Calculated properties

Ti<sub>2</sub>VSi<sub>6</sub> (space group Fddd) | DFT (r2SCAN) | density 4.33 g/cm³ | energy above competing phases 20 meV/atom | cohesive energy 5.17 eV/atom | states at Fermi level 0.21 per eV per atom
Ti<sub>2</sub>Cl (space group P-3m1) | rev-vdW-DF2 | density 4.02 g/cm³ | energy above competing phases 89 meV/atom | states at Fermi level 1.02 per eV per atom
ScNiSn (space group P63mc) | DFT (r2SCAN) | density 6.76 g/cm³ | energy above competing phases 16 meV/atom | cohesive energy 4.61 eV/atom | states at Fermi level 0.86 per eV per atom
Sc<sub>2</sub>Rh<sub>3</sub>Ir<sub>3</sub>B (space group Fmm2), spin-unpolarized | DFT (r2SCAN) | density 12.85 g/cm³ | cohesive energy 6.60 eV/atom | states at Fermi level 0.458 per eV per atom
Th<sub>2</sub>Pd<sub>5</sub>In<sub>4</sub> (space group R3m) | DFT (r2SCAN) | density 10.13 g/cm³ | cohesive energy 4.53 eV/atom | states at Fermi level 0.565 per eV per atom
Cs<sub>2</sub>VO<sub>2</sub>(AsO<sub>4</sub>) (space group Pmc2<sub>1</sub>) | DFT (LDA) | density 4.58 g/cm³
CeRuB2 (space group Pnma) | DFT (r2SCAN) | density 8.52 g/cm³ | cohesive energy 6.28 eV/atom | states at Fermi level 0.21 per eV per atom
BaAl3(HPO4)(PO4)(OH)6 (space group Cm) | r²SCAN+rVV10 | density 3.44 g/cm³ | energy above competing phases -18 meV/atom | cohesive energy 5.20 eV/atom; vs experiment: density 3.41 g/cm³ (gorceixite, calculated from cell, X-ray)